First-principles data

Q: What does r²SCAN give for IrGe (Pnma)?
A: The density is 14.07 g/cm³, the energy above competing phases is -15 meV/atom, the cohesive energy is 5.84 eV/atom and the states at Fermi level is 0.52 per eV per atom.

Experimentally, Th3Si2 (P4/mbm) has a density of 9.75 g/cm³ (tetragonal, theoretical (X-ray) density).
Task: estimate the r²SCAN result for Th3Si2 (P4/mbm, no. 127).
Answer: density 9.71 g/cm³, energy above competing phases -53 meV/atom, cohesive energy 6.11 eV/atom and states at Fermi level 0.81 per eV per atom

Task: estimate the r²SCAN result for OsB (P-6m2).
Answer: density 16.18 g/cm³, energy above competing phases -16 meV/atom, cohesive energy 7.42 eV/atom and states at Fermi level 0.24 per eV per atom

Task: estimate the r²SCAN result for Sr2BeN2 (C2/m, no. 12).
Answer: density 4.15 g/cm³, energy above competing phases 60 meV/atom and cohesive energy 4.32 eV/atom

Q: What does r²SCAN give for L12 MnZn3?
A: The density is 7.54 g/cm³, the energy above competing phases is -20 meV/atom, the cohesive energy is 2.01 eV/atom and the states at Fermi level is 0.37 per eV per atom.

Q: What does r²SCAN give for CrNi4 (I4/m, no. 87)?
A: The density is 8.81 g/cm³, the energy above competing phases is 45 meV/atom, the cohesive energy is 4.37 eV/atom and the states at Fermi level is 1.38 per eV per atom.

Task: estimate the r2SCAN+rVV10 result for Ba2OTe (P4/nmm, no. 129).
Answer: density 5.48 g/cm³, energy above competing phases -47 meV/atom and cohesive energy 4.97 eV/atom

Measurements on Ba2SnO4 (I4/mmm) find a density of 6.4 g/cm³ (nanostructure, experimental, nanocrystalline powder, hydrostatic in toluene).
Q: What does r²SCAN give for Ruddlesden-Popper Ba2SnO4?
A: The density is 6.54 g/cm³ and the energy above competing phases is -31 meV/atom.

Q: What does r²SCAN give for Tb3Ir2Ge3 (Cmcm)?
A: The density is 11.09 g/cm³, the energy above competing phases is 3 meV/atom and the states at Fermi level is 0.39 per eV per atom.

Task: estimate the r²SCAN result for AgMgPO4 (Cmcm, no. 63).
Answer: density 4.80 g/cm³, energy above competing phases 55 meV/atom and cohesive energy 4.95 eV/atom

Task: estimate the GGA-PBEsol result for MgTi4Co5 (R-3m, no. 166).
Answer: density 6.65 g/cm³, energy above competing phases 7 meV/atom and states at Fermi level 0.70 per eV per atom

Measurements on Bi2Fe4O9 (Pbam) find a density of 6.51 g/cm³ (orthorhombic, ceramic).
Q: What does r2SCAN+U give for mullite-type Bi2Fe4O9?
A: The density is 6.35 g/cm³ and the energy above competing phases is 0 meV/atom.